DFT results

With PBEsol, we obtain for a gallium atom occupying a nickel lattice site (next to 4 Ni, 4 Pd and 4 Pt) in Ni4Pd2PtFe (Pmmm) (1/16 substitution) a ΔE_sub of -1.35 eV.
With HSE06, we obtain for a hafnium atom occupying a titanium lattice site in W2V5Ti (I4/mmm) (1/4 substitution) a ΔE_sub of 0.83 eV.